| compound | symmetry | theory | formation energy [eV/atom] |
|---|---|---|---|
| Cs5Co9ZnAs10 | I-4 | DFT-r2SCAN | -0.35 |
| InAlS2 | R3m | HSE06+D3 | -0.78 |
| tetragonal Ir2Pt6BeSi3 | P-4m2 | DFT-r2SCAN | -0.73 |
| cubic Ag3Sn5P6 | I-43m | HSEsol | -0.04 |